Relaxed structures from a DFT study of F on C's site next to Sc on Si's site in SiC (P63mc); 4H polytype, on the hexagonal site of C and the quasi-cubic site of Si

They can include metastable forms, forms that only their symmetry keeps from distorting, and reference structures, such as a clean host or a free molecule. Many lattices were held, and may come from another functional. Learned potentials proposed many of the starting structures, and made any amorphous part.

A supercell with the defect (79 C, 1 F, 1 Sc and 79 Si atoms, charge +1, net moment 1 μB), relaxed in HSE06:
160
Lattice="-6.1558 10.6622 0 7.6948 -2.6655 -10.0772 -12.3116 -5.3311 0" pbc="T T T"
Si -1.544 -2.669 -10.076
Si 1.535 -2.649 -10.073
Si 0.015 -0.01 -10.072
Si 1.589 2.659 -10.074
Si 0.029 5.346 -10.063
Si -1.269 2.565 -9.942
Si -3.03 5.614 -9.945
C -6.155 -5.328 -8.195
C -3.075 -5.33 -8.194
C -7.692 -2.665 -8.192
C -4.614 -2.662 -8.194
C -1.535 -2.662 -8.188
C 1.537 -2.665 -8.188
C 4.618 -2.66 -8.189
C -9.23 0.002 -8.195
C -6.152 0.004 -8.203
C -3.073 0.001 -8.191
C 0 0.002 -8.186
C 3.074 0.001 -8.193
C -10.772 2.667 -8.191
C -7.69 2.667 -8.203
C 1.549 2.665 -8.185
C -6.154 5.335 -8.192
C 0.008 5.335 -8.184
C -4.59 2.681 -8.121
C -1.505 2.66 -8.138
C -3.067 5.361 -8.142
Si -4.616 -6.218 -7.57
Si -6.154 -3.551 -7.569
Si -3.077 -3.553 -7.571
Si -0.006 -3.556 -7.556
Si -7.687 -0.882 -7.569
Si -4.62 -0.882 -7.571
Si -1.544 -0.891 -7.556
Si 1.537 -0.888 -7.558
Si 4.615 -0.882 -7.569
Si -9.224 1.78 -7.569
Si -6.133 1.79 -7.577
Si 3.089 1.778 -7.557
Si -7.693 4.437 -7.572
Si 1.553 4.445 -7.554
Si 0.006 7.117 -7.555
Si -3.092 1.774 -7.543
Si 0.035 1.761 -7.514
Si -4.628 4.431 -7.544
Si -1.515 4.456 -7.527
Si -3.079 7.144 -7.52
C -7.713 -6.228 -5.683
C -9.234 -3.555 -5.666
C -6.159 -3.557 -5.671
C -3.078 -3.553 -5.674
C -10.773 -0.889 -5.662
C -7.695 -0.886 -5.675
C -4.619 -0.879 -5.676
C -1.542 -0.89 -5.661
C 1.527 -0.893 -5.67
C -12.315 1.777 -5.665
C -9.232 1.775 -5.675
C -6.161 1.774 -5.666
C -10.779 4.442 -5.671
C -7.689 4.437 -5.676
C -1.538 4.444 -5.65
C -4.617 4.454 -5.651
C -6.161 7.107 -5.662
C -3.086 7.112 -5.65
C -3.066 1.773 -5.649
C 0.009 1.773 -5.64
Si -6.18 -5.343 -5.077
Si -7.695 -2.657 -5.056
Si -4.617 -2.654 -5.081
Si 3.065 -0.003 -5.053
Si -10.766 2.662 -5.056
Si -4.618 2.665 -5.051
Si -9.226 5.327 -5.081
Si -10.764 -2.663 -5.03
Si -1.541 -2.665 -5.045
Si -12.307 0.003 -5.033
Si -9.23 0.002 -5.048
Si -6.159 0.004 -5.05
Si -3.078 0.001 -5.041
Si -0.004 -0.006 -5.033
Si -7.693 2.661 -5.05
Si -1.536 2.663 -5.028
Si -6.156 5.332 -5.042
Si -3.082 5.332 -5.031
Si -4.626 7.999 -5.035
Si -1.545 7.995 -5.046
C -9.263 -5.343 -3.176
C -7.696 -2.655 -3.171
C -4.617 -2.652 -3.18
C -9.233 0 -3.158
C -6.158 -0.005 -3.15
C -13.872 2.647 -3.171
C -10.763 2.659 -3.171
C -7.699 2.666 -3.15
C -4.62 2.662 -3.154
C -12.378 5.292 -3.174
C -9.223 5.324 -3.179
C -10.771 -2.666 -3.145
C -12.311 0.001 -3.148
C -3.084 -0.004 -3.149
C -0.011 -0.005 -3.148
C -1.539 2.665 -3.144
C -6.161 5.328 -3.15
C -3.083 5.324 -3.148
C -7.701 7.993 -3.144
C -4.627 7.992 -3.15
Si -10.81 6.199 -2.783
Si -10.785 -4.446 -2.52
Si -7.762 -4.423 -2.547
Si -12.31 -1.776 -2.518
Si -9.234 -1.771 -2.522
Si -6.158 -1.783 -2.542
Si -3.078 -1.774 -2.536
Si -13.857 0.878 -2.518
Si -10.768 0.885 -2.522
Si -7.698 0.886 -2.532
Si -4.621 0.889 -2.528
Si -1.542 0.889 -2.523
Si -12.326 3.485 -2.545
Si -3.082 3.549 -2.522
Si -15.396 3.55 -2.528
Si -9.238 3.555 -2.541
Si -6.155 3.55 -2.528
Si -7.691 6.217 -2.534
Si -4.616 6.217 -2.524
Si -6.157 8.885 -2.519
C -12.315 3.371 -0.704
C -14.01 6.305 -0.705
C -10.804 -4.445 -0.627
C -12.31 -1.774 -0.626
C -9.239 -1.753 -0.626
C -6.14 -1.815 -0.626
C -13.866 0.861 -0.626
C -10.753 0.871 -0.626
C -7.698 0.887 -0.63
C -4.621 0.885 -0.626
C -1.539 0.899 -0.628
C -3.084 3.543 -0.626
C -15.39 3.552 -0.636
C -9.256 3.586 -0.625
C -6.156 3.555 -0.627
C -7.655 6.229 -0.624
C -4.602 6.221 -0.628
C -9.206 8.911 -0.626
C -6.152 8.888 -0.624
Sc -12.195 5.397 -0.24
F -10.355 6.454 -0.172
Si -13.848 -2.658 -0.007
Si -10.775 -2.668 -0.009
Si -7.734 -2.671 -0.002
Si -12.312 -0.001 -0.009
Si -3.063 0.043 0
Si -0.009 0.004 -0.002
Si -13.856 2.641 -0.019
Si -10.795 2.633 -0.002
Si -16.919 2.667 -0.006
Si -4.617 2.663 -0.004
Si -15.412 5.336 -0.019
Si -3.075 5.317 -0.004
